Computed values

formula & symmetry & system & method & remark & result \\
\hline
amorphous In-Ga-Zn oxide (In:Ga:Zn = 3:1:2) & - & O atom (neighbours In at 2.09 Å (which has 6 O), Zn at 2.15 Å (5 O), In at 2.21 Å (6 O), In at 2.29 Å (6 O)), defect-free, quenched sample 7, 1 eV broadening, energy scale calibrated to ZnO's measured peak & LAK with a full core hole on r2SCAN geometries & such values missed their lab check; a learned potential made the glass & onset of the O K-edge absorption (where the cross-section reaches 0.25 Mb) 531.38 eV; centroid of the O K-edge absorption (over 528 to 548 eV) 538.23 eV; peak energy of the O K-edge absorption (1st of 2 peaks) 533.7 eV; peak energy of the O K-edge absorption (2nd of 2 peaks) 537.8 eV \\
Ti$_{2}$N & P4$_{2}$/mnm & one S atom captured by the Ti monovacancy & RPBE on rescaled r2SCAN geometries & not checked against measurements; the lowest interstitial has a host atom off its site, which may take a high barrier to reach; in the undisturbed crystal it would dissolve less, bind to vacancies more strongly and perhaps move faster & log10 of the vacancies per host atom needed to trap half of the S (100 °C) -17.9; log10 of the vacancies per host atom needed to trap half of the S (400 °C) -10.0; log10 of the vacancies per host atom needed to trap half of the S (800 °C) -6.4 \\